Compound	Space group	Functional	Reflectivity (450 nm) [%]	Reflectivity (550 nm) [%]	Reflectivity (633 nm) [%]	Reflectivity (650 nm) [%]
cubic LiMgAuSn	F-43m, no. 216	r2SCAN	63	55	52	52
tetragonal Pd$_{4}$Cu$_{5}$	I4/mmm, no. 139	r2SCAN	54	60	66	67
monoclinic SrAu$_{3}$Sn$_{2}$	C2/m, no. 12	r2SCAN	61	61	63	64
cubic NiBi$_{3}$	Im-3, no. 204	r2SCAN+rVV10	57	62	63	64
monoclinic PaTcIn	C2/m, no. 12	r2SCAN	50	51	53	53
tetragonal Ta$_{2}$ReBe$_{2}$	P4/mbm, no. 127	r2SCAN	51	52	53	53
rhombohedral Sr$_{4}$CaMg$_{2}$	R-3m, no. 166	r2SCAN	52	61	70	70
tetragonal RbMnSe$_{2}$	I-4m2, no. 119	r2SCAN+rVV10	16	9	5	6